Relaxed structures from a DFT study of an O vacancy near the interface of SiO2 on Si(001)

They can include metastable forms and reference structures, such as a clean host or a free molecule. Learned potentials proposed many of the starting structures, and made any amorphous part.

A reaction's end (H7O85Si166, charge +1), relaxed in HSE06:
258
Lattice="12.1738 0 0 0 12.1738 0 -0.3008 0.1299 29.8115" pbc="T T T"
O 0.974 8.322 0.033
O 5.984 6.076 0.13
Si 9.373 11.258 0.126
O 3.825 1.367 0.251
Si 2.467 8.948 0.421
O 10.437 10.114 0.515
Si 2.272 0.919 0.568
Si 4.49 5.558 0.64
Si 5.304 1.908 0.719
Si 7.469 6.62 0.695
Si 11.73 7.68 0.653
Si 7.133 10.563 0.653
Si 11.915 3.905 0.77
Si 9.569 3.292 0.927
O 9.866 0.329 1.013
Si 2.332 10.975 1.704
Si 3.526 7.337 1.839
Si 6.125 0.069 1.948
Si 10.918 9.433 1.945
Si 1.125 2.427 1.976
Si 12.107 5.871 2.006
Si 7.213 8.588 1.957
Si 4.826 3.735 2.071
Si 8.422 4.971 2.062
Si 9.665 1.395 2.237
Si 0.529 10.406 3.187
Si 4.184 11.548 3.163
Si 2.932 3.135 3.329
Si 1.775 6.634 3.275
Si 5.332 8.002 3.256
Si 6.646 4.277 3.42
Si 10.258 5.55 3.409
Si 9.05 9.084 3.35
Si 7.814 0.678 3.454
Si 11.59 1.768 3.464
Si 3.556 1.211 4.571
Si 1.136 8.538 4.559
Si 4.758 9.793 4.645
Si 10.886 3.666 4.703
Si 2.374 4.909 4.735
Si 5.998 6.17 4.653
Si 8.45 10.95 4.686
Si -0.04 12.097 4.74
Si 7.21 2.475 4.798
Si 9.661 7.336 4.78
Si 1.791 0.598 6.026
Si 5.34 1.821 6.029
Si 11.534 7.958 6.033
Si 2.939 9.143 5.987
Si 6.602 10.354 6.022
Si 9.073 3.06 6.084
Si 0.531 4.291 6.056
Si 4.211 5.517 6.05
Si 7.807 6.723 6.069
Si 10.269 11.542 6.059
Si 9.675 1.215 7.403
Si 1.153 2.439 7.376
Si 4.785 3.662 7.388
Si 8.438 4.888 7.416
Si -0.065 6.119 7.398
Si 3.575 7.339 7.389
Si 7.211 8.546 7.416
Si 10.887 9.742 7.428
Si 2.367 10.954 7.39
Si 5.992 12.181 7.384
Si 7.828 0.619 8.735
Si 11.502 1.84 8.744
Si 2.969 3.057 8.747
Si 6.611 4.253 8.758
Si 10.278 5.502 8.751
Si 1.761 6.703 8.754
Si 5.396 7.923 8.773
Si 9.05 9.127 8.775
Si 0.539 10.38 8.762
Si 4.182 11.559 8.755
Si 3.575 1.227 10.105
Si 7.235 2.436 10.112
Si 10.902 3.671 10.106
Si 2.381 4.874 10.116
Si 5.997 6.074 10.127
Si 9.64 7.284 10.132
Si 1.132 8.531 10.088
Si 4.796 9.752 10.12
Si 8.442 10.979 10.101
Si -0.068 12.212 10.119
Si 11.485 7.903 11.444
Si 2.955 9.119 11.436
Si 1.75 0.643 11.485
Si 5.406 1.824 11.46
Si 9.066 3.07 11.458
Si 0.575 4.24 11.471
Si 4.186 5.467 11.511
Si 7.821 6.657 11.506
Si 6.622 10.381 11.466
Si 10.265 11.61 11.454
Si 9.684 1.273 12.826
Si -0.024 6.077 12.787
Si 3.559 7.327 12.83
Si 7.19 8.527 12.786
Si 10.84 9.742 12.752
Si 2.347 10.942 12.763
Si 6.021 12.203 12.843
Si 1.185 2.453 12.908
Si 4.811 3.619 12.857
Si 8.435 4.827 12.899
Si 10.364 5.441 14.137
Si 8.998 9.196 14.107
Si 0.499 10.31 14.074
Si 4.151 11.543 14.123
Si 7.855 0.722 14.191
Si 11.492 1.856 14.229
Si 1.768 6.647 14.205
Si 5.377 7.964 14.169
Si 3.052 2.992 14.292
Si 6.583 4.202 14.288
Si 9.667 7.314 15.352
Si -0.106 12.1 15.446
Si 5.97 6.146 15.492
Si 1.16 8.517 15.496
Si 4.788 9.784 15.542
Si 8.398 11.034 15.476
Si 3.603 1.082 15.62
Si 10.919 3.683 15.633
Si 2.513 4.88 15.604
Si 7.153 2.374 15.765
Si 11.288 8.389 16.612
Si 7.922 6.583 16.665
Si 1.783 0.105 16.797
Si 2.866 9.377 16.837
Si 6.444 10.924 16.782
Si 10.32 11.312 16.786
Si 8.888 3.555 16.895
Si 0.67 4.342 16.909
Si 5.534 1.034 17.01
Si 4.305 5.565 17.024
O 8.297 5.067 17.14
O 10.789 9.78 17.265
O 2.309 10.822 17.341
O 0.329 5.831 17.549
H 4.785 4.341 17.729
O 7.887 7.651 17.896
H 10.11 12.107 18.02
O 1.249 0.83 18.151
O 1.041 3.426 18.209
O 3.09 8.429 18.161
O 6.875 10.159 18.179
H 11.273 7.759 18.278
O 9.262 3.141 18.435
Si 4.158 7.299 18.655
Si 11.68 6.36 18.81
Si 7.045 8.681 18.815
O 5.567 8.049 18.942
Si 1.58 2.135 19.028
O 10.327 5.558 19.018
Si 4.586 1.341 19.213
O 3.19 2.21 19.21
Si 9.662 4.186 19.61
O 4.276 12.031 19.822
O 0.399 6.579 20.095
O 3.719 6.734 20.129
O 5.606 2.125 20.193
O 7.862 8.838 20.195
O 0.778 2 20.425
O 10.808 3.49 20.467
O 8.398 4.654 20.454
H 2.09 11.036 20.627
O 6.082 5.754 20.791
O 10.562 0.934 21.094
O 7.973 1.469 21.087
H 2.426 8.104 21.149
O 8.739 11.163 21.141
Si 3.426 11.409 21.085
Si 11.533 2.236 21.162
Si 4.71 6.373 21.384
Si 6.528 2.033 21.519
Si 7.255 4.938 21.539
Si 8.106 9.727 21.532
Si 0.523 7.089 21.642
Si 9.108 0.47 21.654
O 1.677 8.201 21.74
O 4.162 10.108 21.702
O 11.287 7.749 22.024
O 6.704 3.528 22.103
O 3.332 0.37 22.232
O 5.042 7.721 22.194
O 4.014 5.24 22.286
O 6.682 9.86 22.26
O 9.136 9.045 22.547
O 0.791 5.792 22.564
Si 5.216 9.278 22.591
O 5.84 1.095 22.65
O 11.765 2.676 22.695
O 7.751 5.839 22.784
Si 4.319 1.156 23.234
O 3.877 2.701 23.181
O 9.926 4.558 23.182
Si 10.356 8.268 23.231
O 9.06 0.577 23.265
Si 3.866 4.254 23.56
Si 10.994 3.535 23.831
Si 8.941 5.647 23.865
Si 1.07 5.383 24.106
O 9.746 7.027 24.072
O 2.434 4.558 24.218
O 11.253 9.169 24.23
O 5.004 9.434 24.192
O 11.314 0.256 24.476
Si 9.87 0.957 24.605
O 5.029 4.54 24.649
O 4.238 0.474 24.704
O -0.101 4.405 24.652
O 10.136 2.542 24.763
O 1.148 6.724 24.981
O 1.701 12 24.99
O 4.801 7.068 25.148
O 8.402 5.12 25.28
Si 5.436 8.518 25.465
O 7.058 8.509 25.629
Si 0.226 12.164 25.63
Si 3.087 0.115 25.788
Si 4.941 5.624 25.849
Si 11.171 9.385 25.845
O 9.076 0.461 25.896
O 9.584 9.414 26.119
O -0.255 10.756 26.305
Si 1.128 7.391 26.453
O 2.264 8.539 26.506
O 0.32 1.314 26.597
O 11.872 8.14 26.62
Si 8.07 9.275 26.645
O 3.678 5.223 26.749
O 6.278 5.737 26.731
O 2.911 1.404 26.756
Si 7.75 5.082 26.753
O 7.471 10.769 26.823
O 3.311 11.019 26.752
O 4.813 8.994 26.883
O 7.463 3.567 27.21
Si 8.298 12.108 27.191
Si 3.32 9.491 27.269
Si 1.56 1.933 27.484
O 1.393 6.204 27.54
O 1.748 3.553 27.634
O 7.301 1.052 27.766
Si 2.482 5.01 27.801
O 8.719 5.898 27.765
O 8.162 8.485 28.048
Si 7.297 2.525 28.425
O 9.333 11.727 28.372
Si 8.736 7.163 28.807
O 1.282 1.221 28.913
O 3.013 9.383 28.856
H -0.16 4.267 29.172
H 6.039 10.474 29.228
O 5.905 2.589 29.264
O 3.167 5.191 29.259
O 10.262 7.429 29.346
O 8.563 2.824 29.375

A reaction's end (H7O85Si166, charge +1), relaxed in HSE06:
258
Lattice="12.1738 0 0 0 12.1738 0 -0.3008 0.1299 29.8115" pbc="T T T"
O 0.968 8.317 0.031
O 5.976 6.072 0.129
Si 9.365 11.258 0.121
O 3.823 1.358 0.254
Si 2.461 8.944 0.417
O 10.431 10.119 0.519
Si 2.268 0.916 0.57
Si 4.477 5.56 0.63
Si 5.3 1.901 0.723
Si 7.461 6.615 0.697
Si 11.721 7.68 0.65
Si 7.127 10.557 0.654
Si 11.91 3.901 0.777
Si 9.564 3.291 0.933
O 9.849 0.334 1.005
Si 2.325 10.969 1.705
Si 3.519 7.334 1.84
Si 10.911 9.431 1.946
Si 6.119 0.06 1.954
Si 1.118 2.42 1.983
Si 12.097 5.87 2.007
Si 7.207 8.582 1.961
Si 4.814 3.733 2.065
Si 8.414 4.967 2.067
Si 9.656 1.389 2.239
Si 0.524 10.396 3.191
Si 4.178 11.538 3.168
Si 2.928 3.125 3.333
Si 1.769 6.625 3.278
Si 5.326 7.992 3.261
Si 6.635 4.269 3.42
Si 10.252 5.541 3.415
Si 9.045 9.074 3.355
Si 7.808 0.667 3.461
Si 11.583 1.755 3.467
Si 3.551 1.2 4.577
Si 1.131 8.527 4.566
Si 10.881 3.654 4.708
Si 2.369 4.898 4.74
Si 5.992 6.158 4.66
Si 4.752 9.781 4.652
Si 8.444 10.938 4.693
Si -0.045 12.085 4.745
Si 7.202 2.465 4.801
Si 9.655 7.325 4.787
Si 1.787 0.583 6.033
Si 5.335 1.806 6.037
Si 11.529 7.944 6.041
Si 2.934 9.127 5.997
Si 6.597 10.34 6.031
Si 9.066 3.046 6.089
Si 0.527 4.274 6.062
Si 4.206 5.502 6.06
Si 7.802 6.709 6.079
Si 10.265 11.527 6.066
Si 9.671 1.2 7.409
Si 1.15 2.423 7.385
Si 4.78 3.644 7.4
Si 8.432 4.872 7.427
Si -0.069 6.101 7.406
Si 3.569 7.321 7.401
Si 7.206 8.531 7.429
Si 10.882 9.726 7.436
Si 2.362 10.939 7.398
Si 5.987 12.166 7.395
Si 7.827 0.602 8.745
Si 11.499 1.819 8.753
Si 2.966 3.034 8.761
Si 6.607 4.232 8.773
Si 10.275 5.482 8.761
Si 1.756 6.681 8.766
Si 5.391 7.904 8.787
Si 9.047 9.111 8.788
Si 0.535 10.361 8.77
Si 4.177 11.539 8.767
Si 3.571 1.203 10.122
Si 7.24 2.415 10.128
Si 10.899 3.648 10.117
Si 2.373 4.848 10.132
Si 5.99 6.052 10.142
Si 9.638 7.264 10.142
Si 1.127 8.51 10.097
Si 4.792 9.732 10.136
Si 8.441 10.964 10.116
Si -0.072 12.19 10.13
Si 2.947 9.097 11.449
Si 1.746 0.61 11.503
Si 5.412 1.791 11.473
Si 9.071 3.049 11.48
Si 0.567 4.21 11.49
Si 4.177 5.443 11.528
Si 7.819 6.634 11.515
Si 11.483 7.885 11.456
Si 6.621 10.357 11.48
Si 10.265 11.591 11.472
Si -0.03 6.053 12.797
Si 3.543 7.303 12.847
Si 7.197 8.502 12.797
Si 10.832 9.719 12.767
Si 2.334 10.909 12.788
Si 9.693 1.255 12.855
Si 1.175 2.416 12.93
Si 4.82 3.588 12.862
Si 8.44 4.81 12.915
Si 6.027 12.173 12.868
Si 9.002 9.152 14.127
Si 0.486 10.272 14.099
Si 4.149 11.503 14.139
Si 7.872 0.683 14.218
Si 10.355 5.462 14.16
Si 1.742 6.644 14.228
Si 5.375 7.939 14.163
Si 11.499 1.818 14.286
Si 3.064 2.933 14.288
Si 6.59 4.172 14.295
Si 9.712 7.331 15.417
Si 5.982 6.126 15.481
Si 1.044 8.48 15.543
Si 8.416 10.987 15.498
Si -0.125 12.035 15.504
Si 3.595 1.036 15.645
Si 10.894 3.694 15.645
Si 2.537 4.84 15.569
Si 4.782 9.736 15.554
Si 7.16 2.344 15.775
Si 7.93 6.574 16.664
Si 2.831 9.294 16.798
Si 6.447 10.889 16.78
Si 1.785 12.199 16.831
Si 8.871 3.546 16.919
Si 0.714 4.209 16.871
Si 11.272 8.25 16.92
Si 10.316 11.21 16.866
Si 5.542 0.997 17.012
Si 4.333 5.516 17.017
O 8.259 5.048 17.153
O 2.335 10.746 17.348
O 10.759 9.717 17.442
H 4.793 4.282 17.713
O 0.618 5.775 17.716
H 1.481 6.221 17.717
O 7.869 7.619 17.922
H 10.082 12.076 18.048
O 3.034 8.3 18.108
O 1.278 0.703 18.223
O 1.051 3.282 18.15
O 6.898 10.153 18.187
O 9.274 3.156 18.457
Si 4.177 7.263 18.639
Si 11.6 6.654 18.665
O 10.467 5.533 18.819
Si 7.045 8.675 18.825
O 5.542 8.083 18.922
Si 1.6 2.041 19.043
Si 4.612 1.307 19.216
O 3.205 2.16 19.213
Si 9.755 4.253 19.556
O 4.319 11.999 19.84
O 0.274 6.879 20.001
O 3.743 6.697 20.108
O 5.609 2.125 20.19
O 7.852 8.835 20.214
O 0.799 1.986 20.44
O 10.877 3.541 20.433
O 8.539 4.822 20.42
H 2.074 11.119 20.625
O 6.151 5.802 20.728
O 10.562 0.969 21.063
O 7.969 1.428 21.05
Si 11.543 2.261 21.145
Si 3.426 11.416 21.092
O 8.789 11.147 21.179
Si 4.765 6.371 21.345
H 2.367 8.37 21.283
Si 6.559 2.059 21.495
Si 7.34 5.002 21.476
Si 8.072 9.744 21.545
Si 9.127 0.478 21.648
Si 0.435 7.253 21.584
O 4.071 10.061 21.704
O 1.539 8.404 21.762
O 6.813 3.57 21.998
O 11.175 7.826 22.011
O 3.39 0.372 22.243
O 4.11 5.208 22.23
O 5.063 7.721 22.167
O 6.612 9.944 22.189
O 0.772 5.93 22.462
O 9.002 9.035 22.64
Si 5.19 9.283 22.569
O 5.871 1.188 22.68
O 11.759 2.696 22.679
O 7.759 5.882 22.766
O 3.841 2.714 23.199
O 9.891 4.554 23.174
O 9.086 0.641 23.256
Si 4.345 1.188 23.25
Si 10.281 8.296 23.262
Si 3.873 4.278 23.527
Si 11 3.569 23.811
Si 8.926 5.655 23.866
Si 1.063 5.487 24
O 2.431 4.667 24.105
O 9.747 7.021 24.105
O 11.199 9.207 24.231
O 5.01 9.432 24.173
O 11.33 0.271 24.468
Si 9.895 0.992 24.605
O -0.09 4.494 24.561
O 5.02 4.548 24.636
O 4.258 0.497 24.717
O 10.19 2.572 24.785
O 1.146 6.798 24.92
O 1.717 12.012 24.993
O 4.794 7.076 25.136
O 8.366 5.117 25.269
Si 5.433 8.524 25.455
O 7.054 8.519 25.631
Si 0.237 12.176 25.625
Si 3.1 0.133 25.794
Si 4.929 5.63 25.836
Si 11.158 9.407 25.849
O 9.091 0.482 25.888
O 9.578 9.427 26.153
O -0.254 10.772 26.302
Si 1.126 7.416 26.414
O 2.26 8.564 26.492
O 0.325 1.324 26.594
O 11.869 8.157 26.604
O 3.662 5.217 26.722
O 6.258 5.745 26.73
Si 8.056 9.29 26.655
O 2.915 1.422 26.762
Si 7.732 5.094 26.75
O 7.466 10.79 26.809
O 3.322 11.037 26.761
O 4.808 9.003 26.871
O 7.45 3.583 27.221
Si 8.305 12.123 27.18
Si 3.318 9.504 27.266
Si 1.56 1.942 27.487
O 1.384 6.214 27.485
O 1.735 3.564 27.632
O 8.706 5.92 27.748
O 7.308 1.067 27.755
Si 2.467 5.023 27.779
O 8.136 8.502 28.062
Si 7.295 2.532 28.428
O 9.329 11.726 28.366
Si 8.722 7.174 28.806
O 1.281 1.228 28.914
O 3.008 9.381 28.851
H -0.167 4.262 29.178
O 3.153 5.22 29.237
H 6.028 10.468 29.231
O 5.904 2.58 29.27
O 10.25 7.435 29.342
O 8.562 2.831 29.376
